clean Cu(111) surface, reaction [C2F3O2]* + Ru(tmm)(CO)3 → [C2F3O2]Ru(tmm)(CO)2* + CO (Ru(tmm)(CO)3 = tricarbonyl(trimethylenemethane)ruthenium) at a full inhibitor layer of CF3COOH (bound by CF3COOH → C2O2F3* + ½ H2; 6.1 per nm²), less one molecule per cell,, A = 1.48 nm² per cell by r2SCAN+rVV10 (remark: not checked against measurements) -> energy change of reaction from isolated reactants to adsorbed products 1.54 eV, overall energy change of reaction from isolated reactants to isolated products 1.56 eV
amorphous SiO2 with 4.1 OH per nm², reaction O-H* + Hf(NMe2)4 → O-Hf(NMe2)3* + HNMe2 (Hf(NMe2)4 = tetrakis(dimethylamido)hafnium) at a full inhibitor layer of 2,2,6,6-tetramethyl-3,5-heptanedione (enol) (bound by Hthd + OH* → C11H19O2* + H2O; 1.4 per nm²), less one molecule per cell,, 1.45 nm² cell by rev-vdW-DF2//r2SCAN+rVV10 (remark: not checked against measurements; one patch of a glass that a learned potential made; other bonds change too; the slab has a lower form) -> energy change of reaction from isolated reactants to adsorbed products -3.19 eV, overall energy change of reaction from isolated reactants to isolated products -1.45 eV
CH3NCH(ads) → CH3NC(ads) + H(ads) on Ni-terminated δ-Ni2Si(100) (axes b < a < c) by rev-vdW-DF2 (remark: not checked against measurements) -> ΔE_r (each adsorbed species calculated separately) 0.29 eV
clean Mo(110) surface, reaction [C5H14NSi]* + GaCl3 → Cl* + [C5H14NSi]GaCl2* at a full inhibitor layer of (dimethylamino)trimethylsilane (bound by SiMe3(NMe2) → SiC5H14N* + ½ H2; 2.0 per nm²), A = 1.54 nm² per cell by rev-vdW-DF2//r2SCAN+rVV10 (remark: not checked against measurements; other bonds change too) -> energy change of reaction from isolated reactants to adsorbed products -3.98 eV
the reaction Ru(dmbd)(CO)2* → Ru(dmbd)(CO)* + CO* on Ru(10-15), dmbd: 2,3-dimethylbutadiene by RPBE//rev-vdW-DF2 (remark: this method puts whole depositions too far uphill; a bond is so stretched that an adsorbate may be little more than its pieces) -> ΔE_r (each adsorbed species calculated separately) 0.04 eV
amorphous Al2O3 with 7.2 OH/nm², reaction HfCl4 → HfCl3* + Cl*, A = 1.11 nm² per cell by rev-vdW-DF2//r2SCAN+rVV10 (remark: not checked against measurements; one patch of a glass that a learned potential made; other bonds change too; the product is barely a minimum; the slab has a lower form) -> energy change of reaction from isolated reactants to adsorbed products -2.07 eV
elementary step MoO(NH)(OH)* → MoO(OH)* + NH* on the Mo/N termination of β-Mo2N(001) by RPBE//rev-vdW-DF2 (remark: this method puts whole depositions too far uphill) -> ΔE_r (each adsorbed species calculated separately) -0.30 eV
OH-terminated disordered RuO2 layer on Ru(0001) at 3.8 OH/nm², modelling native ruthenium oxide, reaction [C4H9S]* + Ru(tmm)(CO)3 → [C4H9S]Ru(tmm)(CO)2* + CO (Ru(tmm)(CO)3 = tricarbonyl(trimethylenemethane)ruthenium) at a full inhibitor layer of butanethiol (bound by BuSH + OH* → C4H9S* + H2O; 3.8 per nm²), less one molecule per cell,, A = 1.57 nm² per cell by optB88-vdW//r2SCAN+rVV10 (remark: not checked against measurements; its electronic state is in doubt; one patch of a glass that a learned potential made; the reference layer relaxed to a lower form) -> energy change of reaction from isolated reactants to adsorbed products 0.44 eV, overall energy change of reaction from isolated reactants to isolated products 0.76 eV
chlorine-passivated Si0.5Ge0.5(100)-(2×1) surface with a single Cl on every dimer atom, reaction Cl* + Ge2H6 → H* + GeH2(GeH3)Cl, A = 1.22 nm² per cell by HSE06-D3(BJ)//r2SCAN+rVV10 (remark: not checked against measurements; one random arrangement of the alloy) -> energy change of reaction from isolated reactants to adsorbed products -0.08 eV, overall energy change of reaction from isolated reactants to isolated products 0.25 eV, desorption energy E_des of the gas-phase product 0.34 eV
O2_ads → 2 O_ads on Ir(111) (CH2CHCH2 precoverage = 1.9 nm⁻²), in-plane cell area 1.03 nm² by optB88-vdW//rev-vdW-DF2 (remark: not checked against measurements) -> ΔE_r (each adsorbed species calculated separately) -2.20 eV
SiN:H (amorphous, H content 20 at.%, model Si44N62H26), reaction Si-H + H2S → Si-SH + H2 of one molecule with one Si-H bond, cleavage of one typical 1.48 Å bond between the attacked Si (bonded to 2 H, 2 N) and H (bonded to 1 Si) by r2SCAN on r2SCAN+rVV10 geometries (remark: the same calculation in r2SCAN+rVV10 missed its lab check on reaction energies; the glass is a bond-switching model) -> reaction energy (relative to the gas-phase molecule and pristine glass, by-product in the gas phase, negative if exothermic) 0.46 eV
the reaction NiF2* → NiF* + F* on Ni/Si-terminated NiSi(111) by r2SCAN+rVV10//rev-vdW-DF2 (remark: this method puts whole depositions too far uphill; a bond is so stretched that an adsorbate may be little more than its pieces) -> ΔE_r (each adsorbed species calculated separately) -1.19 eV
H2* + Cl* → HCl* + H* over Rh(111) at an Cl precoverage of 7.0 per nm², in-plane cell area 1.01 nm² by optB88-vdW//rev-vdW-DF2 (remark: not checked against measurements) -> ΔE_r (each adsorbed species calculated separately) -0.09 eV
amorphous HfO2 with 6.7 OH per nm², reaction O-[C3H9Si]* + Hf(OtBu)4 → O-Hf(OtBu)3* + [C3H9Si]OtBu (Hf(OtBu)4 = tetrakis(tert-butoxo)hafnium) at a full inhibitor layer of (dimethylamino)trimethylsilane (bound by SiMe3(NMe2) + H* → SiC3H9* + C2H7N; 2.5 per nm²), less one molecule per cell,, 1.19 nm² cell by optB88-vdW//r2SCAN+rVV10 (remark: not checked against measurements; one patch of a glass that a learned potential made; the separated products may be too high) -> overall energy change of reaction from isolated reactants to isolated products -0.54 eV
otherwise clean silicon (001)-(2×1) surface, reaction SiHCl* → SiCl* + H* (decomposition of an adsorbed fragment; the group's H moves to a surface Si atom that is bonded to its site) bridging neighbouring atoms of two dimers in one row (Si and Si), A = 2.36 nm² per surface cell by RPBE//r2SCAN+rVV10 (remark: not checked against measurements) -> reaction energy into the product at the optimal site identified -0.49 eV
the reaction TaCp(CO)* → Ta(Cp)* + CO* on Al-terminated Al3Ta(110) by optB88-vdW//rev-vdW-DF2 (remark: this method puts whole depositions too far uphill) -> ΔE_r (each adsorbed species calculated separately) 1.17 eV